Simulation summary

ScGaN2 (C2) by PBE => theoretical band gap 1.49 eV
SnGe3S5Se3, sheet by HSE06 => theoretical band gap 0.90 eV
Li2HfO3 (C2/c), (010) surface, 13.4 Å film by HSE06@PBE => theoretical band gap 4.79 eV
beta-ThCl4 (110), 9.0 Å film by HSE03 => theoretical band gap 5.10 eV